[PBEsol on r2SCAN+rVV10 geometries] anatase-structured TiO₂–SiO₂ ordered as a (001) superlattice, 1/1 cation-layer repeat, stress σ = 0, SG I-4m2, ideal anatase axes, a ≤ b (remark: this method missed its lab check): high-frequency dielectric constant along a = 4.91, high-frequency dielectric constant along b = 4.91, high-frequency dielectric constant along c = 5.20
[RPBE//rev-vdW-DF2] CCH₂CH₂CCCHCHC on O/Ir(111) at an O precoverage of 5.8 atoms/nm², 1.03 nm² of surface per periodic cell (remark: the same calculation in rev-vdW-DF2 missed its lab check on clean surfaces; the layer rearranges into a higher form than its reference, and a lower one may exist): E_form using CH₄ gas and H₂ gas as references = 11.25 eV, adsorption energy difference from the bare surface (positive if weaker) = 1.79 eV
[r2SCAN-D4//ωB97X-D3(BJ)] gaseous AlMe2F, name: fluorodimethylaluminium (remark: not checked against measurements; the ion is at best metastable): EA (adiabatic) = 0.21 eV, anion vertical detachment energy = 0.99 eV
[DD-PBE0 on HSE06 geometries] silicon (Si), substitutional C adjacent to substitutional Pt, charge -1, spin 1/2, about Cs symmetry, nucleus: Si with 4 Si at 2.35 to 2.37 Å, 5.96 Å from the atom with the most spin, mean of 2 alike (remark: the isotropic part lacks core polarization): ²⁹Si isotropic hyperfine coupling constant = -25.3 MHz, anisotropic ²⁹Si hyperfine constant b (A∥ = a + 2b) = -2.05 MHz